DFT results

crystal	space group	system	method	average nearest-neighbor outward relaxation at the defect site [Å]	largest displacement of a host atom [Å]
IrCuO4	I41md	neutral Ir vacancy, 24-atom cell	DFT-r2SCAN	0.100	0.614
Rb4K2Fe2O5	Cm	neutral O vacancy (V_O) (site 2 of 3), supercell size: 26 atoms	DFT-r2SCAN	0.466	0.468